Computed values

Q: What does RPBE//rev-vdW-DF2 give for the reaction MoO(OH)Cl2* + H* → MoOCl2* + H2O* on Mo(321) (remark: this method puts whole depositions too far uphill)?
A: The reaction energy (each species adsorbed separately) is 1.15 eV.

Q: What does HSE06 ΔSCF on r2SCAN+rVV10 geometries give for an O atom (bonded to C and Al; accepting 2 H bonds from O) of intact adsorbed AlMe2(OiPr) on hydroxyl-terminated α-Al₂O₃(0001) at a bridging OH coverage of 15.3 nm⁻² (adsorbate coverage of 0.73 per nm²) (remark: its lab check passed, but had no case like this)?
A: The core-level O 1s binding energy (from the vacuum level of the adsorbate-free surface, calibrated to one measured line) is 535.17 eV and the core-level O 1s binding-energy shift (relative to the substrate's own line) is 1.02 eV.